First-principles data

reduced-density amorphous InGaZnO4 (ρ = 5.24 g cm⁻³), O atom (bonded to 3 In; 3.52 Å from the defect) at an O vacancy holding one H (charge -1; as H on metal; the missing O was bonded to 2 In and 1 Zn; nearest metals In at 1.6 Å, In at 1.8 Å, Zn at 2.2 Å, Zn at 2.6 Å and In at 3.4 Å)
functional: r2SCAN meta-GGA
remark: such values missed their lab check; a learned potential made the glass; metals trap two of the electrons, and in HSE06 such forms are almost never as stable as charge +1; the sign means little, as η is near 1
C_Q (e²qQ/h) of ¹⁷O: 1.96 MHz
electric field gradient asymmetry parameter: 0.91

amorphous SiO2 with an OH coverage of 4.1 nm⁻², etch step (*O)SiF3 + HF(g) + H2O(g) → *OH + H2O(g) + SiF4(g) (HF breaking the last Si-O back bond, with H2O as the proton's relay; once the site has reacted with 2 HF), reactant-state bonds at one Si centre: r(Si–F) = 1.56/1.57/1.57 Å, r(Si–O) = 1.60 Å, cell area = 1.45 nm²
functional: r2SCAN+rVV10
remark: one patch of a glass that a learned potential made; one site of one small amorphous model; the surface is metastable, as it has a lower form
zero-point contribution to E_coads of both molecules before reaction: 0.18 eV
difference in zero-point vibrational energy between the separated products and the separated reactants: 0.08 eV

reaction H2O* + O* → 2 OH* on Al-terminated γ-TiAl(110)
functional: rev-vdW-DF2
remark: not checked against measurements
reaction energy with each species adsorbed separately: 0.07 eV

Zn at the Σ11 (113)[1-10] symmetric tilt grain boundary in fcc Cu, 1.18 solute atoms per nm²
functional: r2SCAN meta-GGA
remark: this method missed its lab check
min. E_seg, E(most stable segregation site) − E(most stable site in bulk Cu): -0.08 eV

diamond cubic Si in No. 227, interstitial Y, charge +2, spin 1/2, about C3v symmetry, nucleus: Si with 4 Si at 2.31 to 2.35 Å, 4.86 Å from the atom with the most spin
functional: PBEsol on HSE06 geometries
remark: the isotropic part lacks core polarization
isotropic HFCC of ²⁹Si: -12.7 MHz
²⁹Si dipolar hyperfine coupling T (A∥ = a_iso + 2T): -0.11 MHz

4H-SiC in P63mc, Na on Si's site, 4H polytype, quasi-cubic (k) Si site, charge -3, no free-carrier scattering, 1e20 defects/cm³, averaged over directions
functional: r2SCAN + T-matrix and Boltzmann transport
remark: this method missed its lab check on dopants that give free carriers; the defect's scattering is probably a little low
κ_lat at 300 K with boundary scattering (L = 20 nm): 24.3 W m-1 K-1
κ_lat at 300 K with boundary scattering (L = 100 nm): 51.9 W m-1 K-1
κ_lat at 300 K with boundary scattering (L = 1000 nm): 103 W m-1 K-1

2-atom W cluster on the bare m-HfO2(-111) surface, lowest total energy among the structures sampled, no cluster-surface reaction
functional: HSE06+D3(BJ)//r2SCAN+rVV10
remark: the same calculation in r2SCAN+rVV10 missed its lab check; rests on an intact structure that is metastable against reacting with the surface
cluster binding energy per atom vs. separated adatoms on the surface (positive = bound): 1.55 eV
energy required to detach a single atom from the cluster onto the bare surface as an isolated adatom: 3.10 eV
cluster binding energy per atom with respect to atoms in vacuum (> 0 if bound): 3.75 eV

bare (10-10) face of AlN, surface N atom (bonded to H and 3 Al; level with the adsorbate-free surface's top heavy atom) beside reacted H2O (split into OH (on Al) and H (on N)), surface coverage 1.08 nm⁻²
functional: r2SCAN+rVV10
remark: other products may be lower
d_N-H: 1.02 angstrom
shortest N–Al bond: 1.88 angstrom
largest bond length d(N–Al): 1.91 angstrom